HSE06 on r2SCAN geometries gives an O atom (bonded to 1 In and 2 Ga; 3.03 Å from the defect) at interstitial H (charge +1; as a hydroxyl; nearest metals Zn at 2.4 Å, Zn at 2.6 Å, In at 2.7 Å, Ga at 3.0 Å and In at 3.0 Å) in amorphous InGaZnO4 (cooled at 270 K/ps) (remark: such values missed their lab check; a learned potential made the glass; includes a lasting rearrangement of the glass) a quadrupole coupling C_Q of ¹⁷O of 5.42 MHz.